First-principles data

Compound, Space group, Functional, Result
Gd6PoO12, "R-3, rhombohedral", DFT (r2SCAN), m_e* (∥ ab) 1.1 m₀; effective electron mass in the c direction 1.9 m₀
Cs2Ce2HfS6, "C2/m, monoclinic", r2SCAN+rVV10, m_e*[010] 0.76 m₀; electron m* at 7° relative to [101] 1.0 m₀; electron m* at 4° relative to [10−1] 2.2 m₀
C13H22O5, "P-1, triclinic", r2SCAN+rVV10, effective electron mass at 21° to the ab-plane normal 16 m₀; m_e* at 17° from b 32 m₀
MgZrPd2Sb2, "I-42d, tetragonal", DFT (r2SCAN), m_e* (∥ ab) 0.51 m₀; effective electron mass in the c direction 9.0 m₀
RbScIn2Br6, "R-3, rhombohedral", r2SCAN+rVV10, m_e* (∥ ab) 4.4 m₀; effective electron mass in the c direction 2.8 m₀
RbMoO3(IO3), Pna21, DFT (r2SCAN), effective electron mass in the c direction 1.1 m₀; m_e*[010] 26 m₀; electron effective mass along a 46 m₀
Ba2CrTaSe6, "C2/m, monoclinic", r2SCAN+rVV10, m_e*[010] 0.70 m₀; electron effective mass along a 1.5 m₀; conduction-band effective mass normal to the (001) plane 14 m₀
Ba5Re3O15F, "P6_3cm, hexagonal", DFT (r2SCAN), m_e* (∥ ab) 16 m₀; effective electron mass in the c direction 42 m₀
Ba3Y2MoO9, Immm, DFT (r2SCAN), electron effective mass along a 0.73 m₀; effective electron mass in the c direction 4.0 m₀; m_e*[010] 18 m₀
K6Na3GaP4, "P6_3/mmc, hexagonal", r2SCAN+rVV10, m_e* (∥ ab) 0.21 m₀; effective electron mass in the c direction 0.56 m₀
CeO(SeO4), "C2/c, monoclinic", DFT (r2SCAN), conduction-band effective mass at 14° from the a axis 24 m₀; m_e*[010] 35 m₀
BaSrMg2F8, "I-4, tetragonal", DFT (r2SCAN), m_e* (∥ ab) 0.53 m₀; effective electron mass in the c direction 0.55 m₀
LiMoSiO4, Cmcm, r2SCAN+U, effective electron mass in the c direction 0.77 m₀; electron effective mass along a 1.9 m₀; m_e*[010] 2.4 m₀
V2O2(OH)3, "Cm, monoclinic", r2SCAN+U+rVV10, m_e*[010] 3.0 m₀; electron m* at 17° relative to [101] 17 m₀
Ca2CuNSe, P4/mmm, DFT (r2SCAN), m_e* (∥ ab) 0.82 m₀; effective electron mass in the c direction 0.21 m₀
BaCdPH, R-3m, DFT (r2SCAN), m_e* (∥ ab) 0.39 m₀; effective electron mass in the c direction 0.41 m₀
CeGaBr, "P-3m1, trigonal", r2SCAN+rVV10, m_e* (∥ ab) 0.50 m₀; effective electron mass in the c direction 8.0 m₀
AgPaV2O8, "P-3m1, trigonal", DFT (r2SCAN), m_e* (∥ ab) 1.6 m₀; effective electron mass in the c direction 30 m₀
silver hexafluorophosphate, "R-3, rhombohedral", DFT (r2SCAN), m_e* (∥ ab) 0.66 m₀; effective electron mass in the c direction 0.63 m₀
C5H4O2N2, "P2_1/m, monoclinic", r2SCAN+rVV10, electron effective mass at 3° from the c axis 2.0 m₀; m_e*[010] 3.3 m₀; electron eff. mass (3° off the (100) normal) 23 m₀
NaHfAsSe, "R3m, rhombohedral", DFT (r2SCAN), m_e* (∥ ab) 0.43 m₀; effective electron mass in the c direction 1.3 m₀
Tl2Ag2PuSe4, "C2/m, monoclinic", r2SCAN+rVV10, electron eff. mass (4° off the (100) normal) 3.2 m₀; m_e*[010] 5.2 m₀; electron effective mass at 4° from the c axis 12 m₀
KSb(NO3)F3, "Pbca, orthorhombic", DFT (r2SCAN), effective electron mass in the c direction 3.7 m₀; electron effective mass along a 7.0 m₀
Eu6TeO12, "R-3, rhombohedral", DFT (r2SCAN), m_e* (∥ ab) 7.4 m₀; effective electron mass in the c direction 25 m₀